Simulation summary

compound & space group & case & functional & remark & result \\
\hline
MnBaO$_{3}$ & R3m & neutral V$_{O}$ center (site 1 of 3), 30-atom supercell & PBEsol+DMFT & - & largest persistent d-electron local moment in the paramagnet 3.767 μ_B; max. instantaneous d moment 3.877 μ_B \\
CoGaGe & P4/nmm & - & PBEsol+DMFT & - & largest persistent d-electron local moment in the paramagnet 0.285 μ_B; max. instantaneous d moment 1.376 μ_B \\
CoW & P6$_{3}$/mmc & - & PBEsol+DMFT & - & largest persistent d-electron local moment in the paramagnet 0.192 μ_B; max. instantaneous d moment 1.474 μ_B; m*/m$_{band}$ 1.294 \\
Co$_{3}$Ru$_{3}$Ge$_{2}$Si$_{4}$ & Amm2 & - & PBEsol+DMFT & - & largest persistent d-electron local moment in the paramagnet 0.385 μ_B; max. instantaneous d moment 1.421 μ_B \\
AlVLa$_{3}$S$_{7}$ & P6$_{3}$ & neutral v$_{S}$ center (site 1 of 3), 24-atom supercell & PBEsol+DMFT & not the ground state & largest persistent d-electron local moment in the paramagnet 2.835 μ_B; max. instantaneous d moment 3.010 μ_B \\
CrAgSrSe$_{3}$ & P2$_{1}$/m & Br$_{Se}$ center (next to 3 Ag and 1 Cr), 8.33% Br doping & PBEsol+DMFT & - & largest persistent d-electron local moment in the paramagnet 4.064 μ_B; max. instantaneous d moment 4.162 μ_B \\
PtTiS$_{2}$Se$_{2}$ & Pm & - & PBEsol+DMFT & - & largest persistent d-electron local moment in the paramagnet 0.000 μ_B; max. instantaneous d moment 1.471 μ_B \\
Sn$_{2}$AuNi & Pmmn & - & PBEsol+DMFT & - & largest persistent d-electron local moment in the paramagnet 0.034 μ_B; max. instantaneous d moment 0.950 μ_B; m*/m$_{band}$ 1.104 \\
Zn$_{7}$Co$_{5}$Ca & C2 & - & PBEsol+DMFT & - & largest persistent d-electron local moment in the paramagnet 0.803 μ_B; max. instantaneous d moment 1.528 μ_B \\
In$_{5}$Co & I4/mcm & - & PBEsol+DMFT & - & largest persistent d-electron local moment in the paramagnet 0.237 μ_B; max. instantaneous d moment 1.439 μ_B; m*/m$_{band}$ 1.230 \\
MnFeCoNi & I-4m2 & - & PBEsol+DMFT & - & largest persistent d-electron local moment in the paramagnet 1.957 μ_B; max. instantaneous d moment 2.704 μ_B; m*/m$_{band}$ 3.171 \\
Sn$_{2}$Pt$_{9}$Co & P4/mmm & Zn$_{Sn}$ center, 1-in-4 replacement & PBEsol+DMFT & not the ground state & largest persistent d-electron local moment in the paramagnet 1.892 μ_B; max. instantaneous d moment 2.075 μ_B \\
Co$_{2}$RhNiMg$_{4}$Sb$_{4}$ & I222 & - & PBEsol+DMFT & - & largest persistent d-electron local moment in the paramagnet 0.627 μ_B; max. instantaneous d moment 1.436 μ_B; m*/m$_{band}$ 1.897 \\
Ni$_{2}$Fe$_{2}$Mn(0001) & R$\bar{3}$m & d$_{slab}$ = 8.0 Å & PBEsol+DMFT & - & largest persistent d-electron local moment in the paramagnet 3.545 μ_B; max. instantaneous d moment 3.701 μ_B \\
CoZn$_{11}$Ti$_{12}$N$_{4}$ & R$\bar{3}$m & - & PBEsol+DMFT & - & largest persistent d-electron local moment in the paramagnet 0.249 μ_B; max. instantaneous d moment 1.639 μ_B \\
In$_{5}$MnLa & P4/mmm & - & PBEsol+DMFT & - & largest persistent d-electron local moment in the paramagnet 2.956 μ_B; max. instantaneous d moment 3.224 μ_B \\
NiNb$_{4}$As & P4/mcc & - & PBEsol+DMFT & - & largest persistent d-electron local moment in the paramagnet 0.109 μ_B; max. instantaneous d moment 1.750 μ_B; m*/m$_{band}$ 1.170 \\
Sc3CoAu2 & P4/mmm & Zr substituting for Sc (13-fold site), 1 in 12 & PBEsol+DMFT & - & largest persistent d-electron local moment in the paramagnet 0.435 μ_B; max. instantaneous d moment 1.496 μ_B \\
Ni$_{2}$ZrSi$_{2}$ & I4/mmm & Ga$_{Si}$ center, 25% Ga doping & PBEsol+DMFT & - & largest persistent d-electron local moment in the paramagnet 0.088 μ_B; max. instantaneous d moment 0.978 μ_B \\
Ru$_{2}$BaO$_{8}$ & P$\bar{1}$ & - & PBEsol+DMFT & - & largest persistent d-electron local moment in the paramagnet 0.484 μ_B; max. instantaneous d moment 1.716 μ_B \\
Pd$_{3}$MnMg$_{2}$(10$\bar{1}$0) & P$\bar{3}$m1 & d$_{slab}$ = 3.8 Å & PBEsol+DMFT & not the ground state & largest persistent d-electron local moment in the paramagnet 4.046 μ_B; max. instantaneous d moment 4.102 μ_B \\
Sn$_{6}$Au$_{2}$Mn(001) & Immm & d$_{slab}$ = 14.3 Å & PBEsol+DMFT & - & largest persistent d-electron local moment in the paramagnet 2.539 μ_B; max. instantaneous d moment 2.910 μ_B \\
SnInNi$_{3}$Se$_{2}$ & R$\bar{3}$m & neutral V$_{Sn}$ center, 28-atom supercell & PBEsol+DMFT & - & largest persistent d-electron local moment in the paramagnet 0.096 μ_B; max. instantaneous d moment 0.987 μ_B \\
Cr3HfTi2N6 & P3m1 & neutral N vacancy (site 5 of 6), 48-atom cell & PBEsol+DMFT & - & largest persistent d-electron local moment in the paramagnet 2.653 μ_B; max. instantaneous d moment 2.931 μ_B \\